ωB97X-D3(BJ) gives the gas-phase abstraction Ti(N(CH3)2)4 + H → Ti(CH3NCH2)(N(CH3)2)3 + H2 a Hirshfeld charge of Ti in the first product of 0.40 e, a distance between the two newly bonded H atoms in the second product of 0.76 Å and a second-product Mayer bond order for the new H-H bond of 1.00.
ωB97X-D3(BJ) predicts that the gas-phase abstraction pathway from TiCl4 + SiCl3 to TiCl3 + SiCl4 has a Hirshfeld charge of Ti in the first product of 0.49 e, a distance between the newly bonded Si and Cl atoms in the second product of 2.02 Å, a Mayer bond order of the new Si-Cl bond in the second product of 1.25 and a q_Hirshfeld(Si) in product 2 of 0.34 e.